[GGA-PBEsol] polar Pca2₁ phase of Hf₀.₅Zr₀.₅O₂ with 6.25 cat.% Si, (111)-oriented film at 0% biaxial strain, single Hf₁₅Zr₁₅Si₂O₆₄ special quasirandom structure (remark: not checked against measurements): mean static permittivity (at fixed strain) = 25.9, static permittivity normal to the film (at fixed strain) = 26.6, mean optical permittivity = 5.20, static permittivity along the long axis a (at fixed strain) = 19.8, static permittivity along b (at fixed strain) = 28.7, static permittivity along the polar axis c (at fixed strain) = 29.0
[r2SCAN-D4//ωB97X-D3(BJ)] gas-phase DEA channel CHF₂CF₂CH₂F + e⁻ → CHF₂CF₂⁻ + CH₂F, parent molecule: 1,1,2,2,3-pentafluoropropane (remark: not checked against measurements): thermochemical threshold energy at 0 K = 2.29 eV
[DD-RSH-CAM] hexagonal cadmium monosulfide, Ni interstitial defect (Niᵢ) (remark: a lower state may be missing; a further charge may be stable; this method missed its lab check): highest stable charge = 2 e, lowest stable charge = 0.00 e
[r²SCAN] amorphous In-Ga-Zn oxide (In:Ga:Zn = 2:3:1), O atom (bonded to 1 In and 2 Ga; to 2 In and 2 Ga without the defect; 2.37 Å from the defect) at an O vacancy holding one H (charge +1; as H on metal; the missing O was bonded to 2 In and 1 Ga; nearest metals Ga at 1.7 Å, In at 2.1 Å, In at 3.3 Å, In at 3.5 Å and Ga at 3.6 Å) (remark: not checked against measurements; a learned potential made the glass; without the cell's charged background, about 0.2 eV higher per unit of positive charge; with the core hole its sign may differ): initial-state O 1s binding-energy shift (relative to its element's mean in the defect-free film) = -0.29 eV, initial-state O 1s binding-energy shift (relative to the same atom without the defect) = -0.04 eV
[optB88-vdW//rev-vdW-DF2] cyclo[CCCHCHCH] adsorbed on Mo/N-terminated β-Mo2N(001) (remark: the same calculation in rev-vdW-DF2 missed its lab check): formation energy (against CH4(g) and H2(g)) = 4.54 eV
[r2SCAN+rVV10] Mo(110) with 0.9 Cl/nm² on the terrace, etch step *Mo + *Cl → MoCl(g) (the Mo is an adatom, and takes Cl from the terrace), 1.12 nm^2 surface supercell (remark: not checked against measurements; a higher saddle may lie on the way): activation barrier = 0.61 eV, reverse barrier (from the adsorbed products) = 0.11 eV
[r2SCAN-D4/SMD//B3LYP-D4 with no outer waters] reaction [Ni(H₂O)₆]²⁺ + C₂F₃O₂⁻ ⇌ [Ni(C₂F₃O₂)(H₂O)₅]⁺ + H₂O in aqueous solution, ligand, in any protonation state: trifluoroacetate (remark: the same calculation in ωB97M-V/SMD missed its lab check; the method's mean absolute error on like measurements is 8.8 log units): log10 of the binding constant at 25 °C = 4.2
[HSE06 on r2SCAN geometries] a-InZnO (In:Zn = 2:1), O atom (bonded to 3 In; 2.70 Å from the defect) at an O vacancy (charge 0; the missing O was bonded to 3 In and 1 Zn; nearest metals In at 1.7 Å, Zn at 1.8 Å, In at 2.2 Å, In at 3.0 Å and In at 3.3 Å) (remark: such values missed their lab check; a learned potential made the glass; it may ionize in a larger cell): quadrupole coupling C_Q of ¹⁷O = -3.65 MHz
[DFT-LDA] wurtzite Al0.75Sc0.25N with Ga on 16.7% of the cation sites, (0001) film at +1% biaxial strain, one quasi-random Al28Sc12Ga8N48 cell (remark: not checked against measurements): lattice constant a = 3.239 Å, lattice constant c = 4.946 Å
[optB88-vdW//rev-vdW-DF2] elementary reaction SiCl₂SiCl₃* → SiCl₃* + SiCl₂* on the Sc–Si termination of ScSi(010) (indices for a cell with c < a < b) (remark: not checked against measurements; a bond is so stretched that an adsorbate may be little more than its pieces; the program warned about an electronic state): reaction energy (each species adsorbed separately) = -1.06 eV
[LAK ΔSCF on r2SCAN geometries] amorphous phase of In-Ga-Zn-O with 1:1:4 cation stoichiometry, O atom (neighbours Ga at 1.82 Å (which has 4 O), Zn at 1.98 Å (4 O), Zn at 1.99 Å (4 O); 2.93 Å from the defect) at an O vacancy holding one H (charge -1; as H on metal; the missing O was bonded to 1 In, 1 Ga and 2 Zn; nearest metals Zn at 1.6 Å, In at 1.6 Å, Zn at 2.1 Å, Zn at 2.4 Å and Ga at 2.9 Å) (remark: not checked against measurements; a learned potential made the glass; it may ionize in a larger cell; metals trap two of the electrons, and in HSE06 such forms are almost never as stable as charge +1; without the cell's charged background, about 0.2 eV higher per unit of positive charge): core-level O 1s binding-energy shift (relative to its element's mean in the defect-free film) = 0.21 eV
[RPBE//r2SCAN+rVV10] Si0.5Ge0.5(100)-(2×1), with one Cl on each dimer atom, etch step (*Ge)2(*SiCl)GeCl + H(g) → (*Ge)(*SiCl)GeHCl + *Ge• (H• breaking the Ge-Ge back bond), at a site with one Ge that starts bonded to Cl at 2.16, Ge at 2.44, Ge at 2.45 and Si at 2.47 Å, whose 2.45 Å bond breaks, 1.22 nm² cell (remark: not checked against measurements; one random arrangement of the alloy): reaction energy (from the separated reactants to the product) = -0.75 eV, reaction energy (from the separated reactants to the product, at the best site found) = -0.81 eV
[RPBE//rev-vdW-DF2] dmbd adsorbed on Ru(0001), dmbd: 2,3-dimethylbutadiene (remark: the same calculation in rev-vdW-DF2 missed its lab check on binding energies): harmonic free energy of adsorption at 10 Pa (200 °C) = 0.64 eV, harmonic free energy of adsorption at 10 Pa (300 °C) = 0.94 eV, harmonic free energy of adsorption at 10 Pa (400 °C) = 1.23 eV
[r²SCAN] amorphous InGaZnO4 of low density (4.75 g/cm³), In atom (bonded to 5 O at 2.04 to 2.34 Å), defect-free, quenched sample 6 (remark: such values missed their lab check, which had only other elements; a learned potential made the glass; the sign means little, as η is near 1): quadrupole coupling C_Q of ¹¹⁵In = -204 MHz, field-gradient asymmetry η = 0.96
[DD-r2SCAN] wurtzite AlN (P63mc), C on N's site next to Li on Al's site, in its lowest form at each charge (remark: not checked against measurements): relaxation volume (charge -1, Fermi level at the valence band top) = 6.5 Å³, relaxation volume (charge -1, Fermi level at the conduction band bottom) = -0.5 Å³, slope of the formation energy with tensile biaxial strain in the (001) plane (charge -1, Fermi level at the valence band top) = -345 meV/%, slope of the formation energy with tensile strain under uniaxial stress along [100] (charge -1, Fermi level at the valence band top) = -123 meV/%
[transition-state theory on r2SCAN+rVV10] Si(110) surface with its remaining dangling bonds terminated by H, reaction SiH3CH3(g) → SiH2CH3* + H* (dissociative adsorption) at two top atoms that surface each other across a trough (bare Si and bare Si), periodic surface cell, 1.25 nm² (remark: this method missed its lab check on barriers): log10 of the rate of crossing the barrier in s⁻¹ (from the gas at 1 Torr, per free site, 400 °C) = 2.7, log10 of the rate of crossing the barrier in s⁻¹ (from the gas at 1 Torr, per free site, 600 °C) = 2.5, log10 of the rate of crossing the barrier in s⁻¹ (from the gas at 1 Torr, per free site, 800 °C) = 2.4, log10 of the rate of crossing the barrier in s⁻¹ (from the gas at 1 Torr, per free site, 1000 °C) = 2.4
[ωB97M-V/SMD//B3LYP-D4] aqueous-phase Si-H cleavage reaction between HF and the Si(GeH₃)₂(SiH₃)-H cluster representing SiGe, 3 additional explicit water molecules, 1 M etchant, associative mechanism (remark: this method missed its lab check): Gibbs energy barrier at 25 °C (largest rise from the reactants or any minimum reached first) = 89.5 kJ/mol, log10 of the Eyring rate per bond in s⁻¹ (25 °C, 1 mol/L of etchant) = -2.9, log10 of the second-order Eyring rate constant per bond in L mol⁻¹ s⁻¹ (25 °C, dilute limit) = -2.9
[B2GP-PLYP-D3(BJ)//ωB97X-D3(BJ)] H atom loss from gaseous NbH₂ to form NbH (remark: not checked against measurements): bond dissociation energy at 0 K = 2.65 eV
[DD-r2SCAN] beta-Si3N4 (P63/m), interstitial Ta, in its lowest form at each charge (remark: the supercell may bias an open shell's anisotropy; not checked against measurements): lowest principal value of the elastic dipole (positive if it expands the crystal) (charge 0) = 1.2 eV, middle principal value of the elastic dipole (positive if it expands the crystal) (charge 0) = 1.2 eV, highest principal value of the elastic dipole (positive if it expands the crystal) (charge 0) = 18.3 eV
[HSE06+rVV10 on r2SCAN+rVV10 geometries] one Cu atom on free-standing monolayer 1H-MoSe2 with one Se vacancy in the upper face (remark: the same calculation in r2SCAN+rVV10 missed its lab check): binding energy (at its deepest site, against the free atom, positive if bound) = 3.22 eV, energy relative to the free atom (at the transition state for passing through) = 0.28 eV, energy relative to an adatom on the pristine sheet (at its deepest site) = -1.95 eV, energy relative to an adatom on the pristine sheet (at the transition state for passing through) = 1.54 eV
[ωB97M-V//ωB97X-D3(BJ)] gaseous MoCl4(NCO), name: tetrachloro(isocyanato)molybdenum (remark: not checked against measurements): adiabatic electron affinity = 4.36 eV
[r2SCAN-D4//PBE0-D3(BJ)] gas-phase reaction ZrCp2H2 → ZrCp2H + H (remark: not checked against measurements): bond dissociation enthalpy at 298 K = 281.4 kJ/mol
[transition-state theory with Eckart tunneling on PW6B95-D3(BJ)//ωB97X-D3(BJ)] the gas-phase ligand exchange MoF6 + AlH(CH3)2 → MoHF5 + Al(CH3)2F (remark: not checked against measurements; overstated, as the saddle lies below the reactants; the pair may be trapped as a complex): log10 of the rate constant in cm³ molecule⁻¹ s⁻¹ (100 °C, high-pressure limit) = -13.0, log10 of the rate constant in cm³ molecule⁻¹ s⁻¹ (200 °C, high-pressure limit) = -13.2, log10 of the rate constant in cm³ molecule⁻¹ s⁻¹ (300 °C, high-pressure limit) = -13.3, log10 of the rate constant in cm³ molecule⁻¹ s⁻¹ (400 °C, high-pressure limit) = -13.4
[DFT-LDA] polar Pca2₁ phase of Hf₀.₅Zr₀.₅O₂ with 6.25 cat.% Ti, (111)-oriented film, ε = 0% (biaxial), one Hf₁₅Zr₁₅Ti₂O₆₄ special quasirandom structure, monodomain, x1 along the long cell axis, x3 along P referenced to fluorite (remark: not checked against measurements): piezoelectric constant e33 = -1.72 C/m², piezoelectric constant e31 = -1.61 C/m², piezoelectric constant e32 = -1.72 C/m², piezoelectric constant e15 = -0.28 C/m², piezoelectric constant e24 = 0.79 C/m²